Computed values

According to BEEF-vdW, the (110) surface of CaZnP (C2/m) (3.7 Å film) has an IP of 4.32 eV.
According to LDA, a 2D slab of ordered MoS0.5Te1.5 (C2/m, No. 12) (3 monolayers) (remark: doubtful) has an IP of 5.07 eV.
According to PBEsol, the SrSnS2(010) surface (Cm, No. 8) (5.9 Å thick film) has an IP of 3.72 eV.
At the BEEF-vdW level, the (100) surface of MgZn2S2Se (Imm2) (5.8 Å film) shows an IP of 6.06 eV.
At the TASK level, the Cs2TeI4(101) surface (I4/mmm, No. 139) (19.3 Å thick film) shows an IP of 5.11 eV.
According to PBEsol, the (100) surface of Cs2PbBr4 (C2/m) (12.5 Å film) has an IP of 5.35 eV.
According to HSE06, a (101)-oriented surface of cassiterite (tin dioxide) (8.0 Å thick film) has an IP of 8.23 eV. When SnO2 (P42/mnm) is measured, the ionisation energy is 7.9 eV (valence band maximum relative to vacuum).
At the WC level, the ordered PbS0.2Se0.4Te0.4(010) surface (Immm, No. 71) (9.3 Å thick film) shows an IP of 4.44 eV.